Simulation summary

When VMnFe4 in F-43m (on the lattice of VMoFe4) is calculated with WC (remark: doubtful), the net spin moment is 1.68 μB/atom.

When CaY2O4 in Fd-3m is calculated with HSE06, the lattice parameter a is 9.588 Å, the crystallographic density Dx is 4.249 g/cm^3 and the mean distance to the closest neighbouring atom is 2.280 Å.

When ZrMoSi in Pnma is calculated with LDA, the density of electronic states g(E) within roughly 0.4 eV on either side of the Fermi level is 0.481 states/eV per atom.

We ran r²SCAN on Li3VO4 in I-42m (remark: doubtful) and found that its hole eff. mass (directional harmonic avg.) is 5.840 m_0.

When Sr3Cu2Fe2O5S2 in I4/mmm (+2% biaxial strain in the (001) plane, other dimensions held) is calculated with r²SCAN, the mean distance to the closest neighbouring atom is 2.240 Å, the shortest center-to-vertex distance in the Cu coordination polyhedron is 2.421 Å and the distance from Cu to its farthest first-shell neighbor is 2.421 Å.

When Ni7PtSn8 in P-3m1 (-2.25% uniaxial strain along [1-100], other dimensions held) is calculated with SOGGA, the density of electronic states g(E) within roughly 0.4 eV on either side of the Fermi level is 0.458 states/eV per atom.

We ran evGW0@r²SCAN on Zn2CdSnO4 in Imm2 and found that its computed VBM–CBM gap is 1.84 eV.

When Hf2Sn2S7Se in P3m1 is calculated with r²SCAN+D3(BJ), the hole eff. mass (directional harmonic avg.) is 0.552 m_0.